Task: estimate the DFT (PBEsol) result for the band of the bend of OH bonded to two Zn (one mode per cell) at the reacting site before the step O-H* + MoO2Cl2 → O-MoO2Cl* + HCl on a-InGaZnO<sub>4</sub> surface at a coverage of 6.9 OH/nm² (1.2 nm² supercell) (remark: such values missed their lab check in r2SCAN+rVV10; one small patch, and a learned potential made the glass).
Answer: harmonic wavenumber 762 cm-1

Q: What does r2SCAN+rVV10 give for the band of the O-H stretch of hydrogen-bonded OH bonded to Si (the lower in wavenumber of 2 such; one mode per cell) at the reacting site after the step O-SiMe3* + SiH2(NEt2)2 → O-SiH2(NEt2)* + SiMe3(NEt2) (earlier: SiMe3(NMe2) binds at O-H and loses NMe2 as HNMe2) on low-cristobalite SiO<sub>2</sub>(101) (single-silanol coverage: 4.9 nm⁻²) (1.6 nm² supercell) (remark: such values missed their lab check in r2SCAN+rVV10; the product may have lower forms)?
A: The harmonic wavenumber is 2960 cm-1 and the harmonic wavenumber with D in place of H is 2168 cm-1.

Q: What does DFT (r2SCAN) give for substitutional O on the P site neighboring substitutional O on the P site (O<sub>P</sub>–O<sub>P</sub>) in gallium phosphide (charge -2, C1 symmetry, local vibrational mode: the 4th highest of 5) (remark: the cell may be too small; may lie within the host's longitudinal optical band)?
A: The harmonic wavenumber is 406 cm-1.

Task: estimate the PBEsol at r2SCAN's lattice result for substitutional F on the O site neighboring an interstitial H atom (F<sub>O</sub>–H<sub>i</sub>) in C-type scandia (charge 0, C1 symmetry, local vibrational mode: the 3rd highest of 3).
Answer: harmonic wavenumber (80-site cell, one k-point) 908 cm-1